First-principles data

When ZrSnSe4 (space group #2) is calculated with rVV10 (remark: doubtful: it relaxed to a cell whose proportions differ from the given one's by over 8%), the density of states within about 0.4 eV of the Fermi level is 0.403 states/eV per atom, the shear modulus (Hill average) is 12.44 GPa, the Young's modulus (Hill average) is 33.25 GPa and the Poisson's ratio (Hill average) is 0.336.